DFT results

Compound & Space group & System & Functional & Remark & Azimuthally averaged tensile surface stress [N/m] \\
\hline
NiAs-type PdSb(0001) slab & - & outermost layer a half layer of Sb, subsurface Pd & r2SCAN & - & 1.8 \\
Ca2CuZn2P3(0001) slab & P63/mmc & outermost layer Zn, subsurface P & r2SCAN & - & 0.8 \\
CaSnP & P4/nmm & (001) surface, ending in Ca over P & r2SCAN+rVV10 & - & 0.8 \\
YbCu4Cd(110) slab & F-43m & outermost layer a half layer of Cu, subsurface YbCu2Cd & r2SCAN & - & 0.8 \\
Ru4Si3(100) slab & Pnma & outermost layer Ru (out of Ru2Si2), subsurface RuSi (out of Ru3Si), 2 Ru (out of Ru3Si), Si, RuSi2 (out of Ru2Si2) and Si & r2SCAN & - & 1.4 \\
BaPt5 & P6/mmm & (10-10) surface, ending in half a plane of BaPt over Pt & r2SCAN & - & 1.7 \\
Sc11Si10(110) slab & I4/mmm & outermost layer a half layer of Si, subsurface 2 Si and ScSi2 & r2SCAN & - & 1.8 \\
Zr2Se(010) slab & Pnnm & outermost layer Se (out of ZrSe), subsurface Zr, Zr (out of ZrSe), Se, Zr, Zr2Se, Zr, Zr, Zr2Se, Zr, Se, ZrSe, Zr, Zr, ZrSe and Se & r2SCAN & - & 0.7 \\
AgPtTeO6(110) slab & C2/c & outermost layer PtO (out of PtTeO2), subsurface a half layer of O, a half layer of O, TeO (out of PtTeO2) and O & r2SCAN & - & -0.6 \\
rock-salt MgS(210) slab & - & outermost layer MgS, subsurface MgS & r2SCAN & - & 0.8 \\
BaPr2MnS5(101) slab & I4/mcm & outermost layer a half layer of S, subsurface S and Pr & r2SCAN & 4f levels left out & 0.3 \\
ErTiGe(001) slab & P4/nmm & outermost layer Er, subsurface Ge & r2SCAN & - & 1.3 \\
HgIn(10-11) slab & R-3m & outermost layer a half layer of In, subsurface Hg & r2SCAN & - & 0.3 \\
Nb6O(001) slab & C2/m & outermost layer a half layer of O, subsurface 2 Nb & r2SCAN & - & 2.7 \\
CeCu2Ge2(101) slab & I4/mmm & outermost layer a half layer of Ce, subsurface Cu & r2SCAN & - & 1.0 \\
YNb6Sn6(0001) slab & P6/mmm & outermost layer a half layer of Sn, subsurface Sn & r2SCAN & - & 2.7 \\